bare Rh(111), reaction MoO2Cl2 → MoOCl2* + O*, 0.99 nm² cell, gas at 10 Pa | transition-state theory on optB88-vdW//r2SCAN+rVV10 (remark: r2SCAN+rVV10 missed its lab check on sticking probabilities; its electronic state is in doubt; r2SCAN+rVV10's magnetism here may be an artefact; the product can fall back, so it assumes a further step that takes 1 s; with estimated vibrations) | log10 of the net rate per site in s⁻¹ at 150 °C, ignoring competing reactions: -4.3 | log10 of the net rate per site in s⁻¹ at 250 °C, ignoring competing reactions: -3.5 | log10 of the net rate per site in s⁻¹ at 350 °C, ignoring competing reactions: -3.0 | log10 of the net rate per site in s⁻¹ at 450 °C, ignoring competing reactions: -3.8
a-HfO₂ with an OH site density of 6.7 sites/nm², reaction O-H* + Hf(OiPr)4 → O-Hf(OiPr)3* + iPrOH (Hf(OiPr)4 = tetraisopropoxohafnium) at a full inhibitor layer of bis(dimethylamino)dimethylsilane (bound by SiMe2(NMe2)2 + H* → SiC4H12N* + C2H7N; 1.7 per nm²), less one molecule per cell,, 1.19 nm² cell | HSE06-D3(BJ)//r2SCAN+rVV10 (remark: not checked against measurements; crowded by its periodic images; one patch of a glass that a learned potential made) | Ea from the adsorbed state: 0.33 eV
TiN (100), bare, reaction Mo(cht)(CO)3 → C10H7MoO3* + H* (by C-H scission, on the surface's metal atoms; Mo(cht)(CO)3 = tricarbonyl(cycloheptatriene)molybdenum) at a full inhibitor layer of 3-hexyne (bound by hexyne → C6H9* + ½ H2; 2.8 per nm²), 1.78 nm² cell, gas at 10 Pa | transition-state theory on r2SCAN+rVV10 (remark: not checked against measurements; with estimated vibrations) | Arrhenius parameter Ea for the rate constant from the adsorbed state at 250 °C: 2.43 eV | base-10 logarithm of the Arrhenius A factor for reaction from the adsorbed precursor state in s⁻¹ at 250 °C: 10.8 | log10 of the rate constant from the adsorbed state in s⁻¹ at 250 °C: -12.6 | log10 of the probability of reaction per gas-surface collision at 250 °C: -25.1
NH₂-terminated α-cristobalite SiO₂(101) (4.9 NH₂/nm²), reaction N-H* + Hf(MeCp)2Me(OMe) → N-Hf(MeCp)2Me* + MeOH (Hf(MeCp)2Me(OMe) = methoxo(methyl)bis(methylcyclopentadienyl)hafnium), 1.63 nm² cell | r2SCAN+rVV10 (remark: the slab has a lower form; the surface is metastable, as it has a lower form) | Bader charge on the reacting N atom in the transition state: -1.75 e | Bader charge on the reacting H atom in the transition state: 0.60 e | Bader charge on the reacting Hf atom in the transition state: 2.25 e | Bader charge on the reacting O atom in the transition state: -1.23 e
bare Ru(0001) surface, reaction [C6H5N]H* + Ru(acac)3 → [C6H5N]Ru(acac)2* + Hacac (Ru(acac)3 = tris(acetylacetonato)ruthenium) at a full inhibitor layer of aniline (bound by aniline → C6H6N* + ½ H2; 1.9 per nm²), 1.57 nm² cell, gas at 10 Pa | transition-state theory on optB88-vdW//r2SCAN+rVV10 (remark: not checked against measurements; the top may be a constrained point on the way into the layer; with estimated vibrations) | log10 of the net rate per site in s⁻¹ at 150 °C, ignoring competing reactions: 0.9 | log10 of the net rate per site in s⁻¹ at 250 °C, ignoring competing reactions: -0.7 | log10 of the net rate per site in s⁻¹ at 350 °C, ignoring competing reactions: -1.7
bare Cu(111) surface, reaction [C6H5S]* + Ru(tmm)(CO)3 → [C6H5S]Ru(tmm)(CO)2* + CO (Ru(tmm)(CO)3 = tricarbonyl(trimethylenemethane)ruthenium) at a full inhibitor layer of benzenethiol (bound by PhSH → C6H5S* + ½ H2; 5.4 per nm²), less one molecule per cell,, 1.48 nm² cell, gas at 10 Pa | transition-state theory on rev-vdW-DF2//r2SCAN+rVV10 (remark: not checked against measurements; a lower path may exist; from a constrained structure, not a true saddle; with estimated vibrations) | log10 of the rate constant from the adsorbed state in s⁻¹ at 250 °C: -32.8
Si(100)-(2×1):OH,H (one pair per dimer, OH confined to one side of the dimer row), reaction Si-H* + Hf(NEtMe)4 → Si-Hf(NEtMe)3* + HNEtMe (Hf(NEtMe)4 = tetrakis(ethylmethylamido)hafnium), 1.18 nm² cell | r2SCAN+rVV10 | product-state length of the newly formed Hf–Si bond: 2.84 Å
bare W(110) surface, reaction Mo(NtBu)2(NMe2)2 → Mo(NtBu)2(NMe2)* + NMe2* (Mo(NtBu)2(NMe2)2 = bis(tert-butylimido)bis(dimethylamido)molybdenum) at a full inhibitor layer of butanethiol (bound by BuSH → C4H9S* + ½ H2; 6.1 per nm²), less one molecule per cell,, 1.48 nm² cell, gas at 10 Pa | transition-state theory on r2SCAN+rVV10 (remark: not checked against measurements; a surface atom is drawn up, over an unknown barrier; from a constrained structure, not a true saddle; the reference layer relaxed to a lower form; with estimated vibrations) | Arrhenius parameter Ea for the rate constant from the adsorbed state at 250 °C: 6.37 eV | base-10 logarithm of the Arrhenius A factor for reaction from the adsorbed precursor state in s⁻¹ at 250 °C: 9.3 | log10 of the rate constant from the adsorbed state in s⁻¹ at 250 °C: -52.1 | log10 of the probability of reaction per gas-surface collision at 250 °C: -65.6
a-Si₃N₄ surface bearing 4.3 NH₂ groups and 4.3 NH groups per nm², reaction Ir(MeCp)(chd) → Ir(MeCp)* + chd (Ir(MeCp)(chd) = (1,3-cyclohexadiene)(methylcyclopentadienyl)iridium), 1.16 nm² cell, gas at 10 Pa | transition-state theory on rev-vdW-DF2//r2SCAN+rVV10 (remark: this method missed its lab check on sticking probabilities; a higher saddle may lie on the way; a lower path may exist; its edge-sharing tetrahedra may be unusually reactive; one patch of a glass that a learned potential made; the saddle covers only part of the step; the slab has a lower form; with estimated vibrations) | log10 of the rate constant from the adsorbed state in s⁻¹ at 250 °C: -16.1
Co native oxide surface model: wurtzite CoO(0001), 5.7 OH/nm², all bridging, reaction O-H* + HfCp(NMe2)3 → O-Hf(C5H5)(NMe2)2* + HNMe2 (HfCp(NMe2)3 = (cyclopentadienyl)tris(dimethylamido)hafnium), 1.40 nm² cell, gas at 10 Pa | transition-state theory on optB88-vdW//r2SCAN+rVV10 (remark: not checked against measurements; an upper limit; this method nearly closes the oxide's gap) | Arrhenius desorption energy E_des of the gaseous product, T = 250 °C: 0.50 eV | lg(k_des/s⁻¹) for gaseous product desorption, T = 250 °C: 11.7
a-Al₂O₃ with an OH site density of 7.2 sites/nm², reaction C4H10O3P* + H2O → BuPO3H2 + OH* at a full inhibitor layer of butylphosphonic acid (bound by BuPO3H2 + OH* → PC4H10O3* + H2O; 5.4 per nm²), 1.11 nm² cell, gas at 10 Pa | transition-state theory on rev-vdW-DF2//r2SCAN+rVV10 (remark: r2SCAN+rVV10 missed its lab check on layers' densities and losses; an upper limit; one patch of a glass that a learned potential made; the reference surface relaxed to a lower form; the slab has a lower form) | Arrhenius parameter Ea for the rate constant from the adsorbed state at 250 °C: 0.76 eV | log10 of the rate constant from the adsorbed state in s⁻¹ at 250 °C: 3.9 | log10 of the probability of reaction per gas-surface collision at 250 °C: -10.2
H-terminated Si₀.₅Ge₀.₅(100)-(2×1) (one H per dimer atom), reaction Ge-H* + SiH3Cl → Ge-SiH3* + HCl, 1.22 nm² cell | optB88-vdW//r2SCAN+rVV10 (remark: not checked against measurements; one random arrangement of the alloy) | energy of the adsorbed products relative to the separated reactants: 0.24 eV | overall energy change of reaction from isolated reactants to isolated products: 0.42 eV | product desorption energy: 0.19 eV
amorphous WO₃ with 4.1 × 10¹⁴ OH/cm² (model of W native oxide), reaction C2H5O* + H2 → EtOH + H* at a full inhibitor layer of ethanol (bound by EtOH + OH* → C2H5O* + H2O; 3.4 per nm²), 1.46 nm² cell | ωB97M-V//r2SCAN+rVV10 (remark: r2SCAN+rVV10 missed its lab check on layers' densities and losses; one patch of a glass that a learned potential made) | Ea from the adsorbed state: 2.14 eV | ETS relative to the separated reactants: 2.03 eV | energy of the adsorbed products relative to the separated reactants: 0.90 eV | overall energy change of reaction from isolated reactants to isolated products: 0.95 eV | product desorption energy: 0.04 eV
amorphous Ta₂O₅ at 4.7 OH per nm² with surface O-MoOCl₃* formed via O-H* + MoOCl₄ → O-MoOCl₃* + HCl, H2 adsorbed, 1.27 nm² cell | rev-vdW-DF2//r2SCAN+rVV10 (remark: not checked against measurements; one patch of a glass that a learned potential made; the precursor's own reaction is doubtful; the slab has a lower form) | molecular E_ads, negative for exothermic adsorption: -0.08 eV
hydroxylated hexagonal La2O3(0001), with 10.0 OH per nm², reaction MoO2Cl2 → MoO2Cl* + Cl*, 1.20 nm² cell | optB88-vdW//r2SCAN+rVV10 (remark: r2SCAN+rVV10 missed its lab check on barriers; a higher saddle may lie on the way; an unconfirmed saddle; other bonds change too; the slab has a lower form; the surface has many forms, and lower ones may exist) | ETS relative to the separated reactants: -2.83 eV
bare Co(0001) surface, bis(ethylcyclopentadienyl)ruthenium adsorbed on a full inhibitor layer of trimethoxy(propyl)silane (bound by Si(nPr)(OMe)3 → SiC6H15O3* + ½ H2; 1.4 per nm²), 1.47 nm² cell | transition-state theory on rev-vdW-DF2//r2SCAN+rVV10 (remark: not checked against measurements; the inhibitors move aside, over an unknown barrier; with estimated vibrations) | activation energy for molecular desorption from the Arrhenius equation at 250 °C: 0.67 eV | lg(k_des/s⁻¹), molecular desorption, T = 150 °C: 10.3 | lg(k_des/s⁻¹), molecular desorption, T = 250 °C: 11.8 | lg(k_des/s⁻¹), molecular desorption, T = 350 °C: 12.8